crystal  case  method  remark  log10 of the uptake rate ratio of Pt(111) to SiO2 at 150 °C  log10 of the uptake rate ratio of Pt(111) to SiO2 at 250 °C  log10 of the uptake rate ratio of Pt(111) to SiO2 at 350 °C
bare Pt(111) as against amorphous SiO2 with 4.1 × 10¹⁴ OH/cm²  initial uptake of dicarbonyl(cyclopentadienyl)(ethyl)ruthenium with no inhibitor, at 10 Pa precursor  transition-state theory on r2SCAN+rVV10 (no better than guessing on published processes)  this method missed its lab check on sticking probabilities; first steps on ideal surfaces, not a film's selectivity; one patch of a glass that a learned potential made; the slab has a lower form; this approach missed its lab check on selectivity; uptake on Pt(111) may be too high; uptake on SiO2 is rough  6.3  6.1  5.9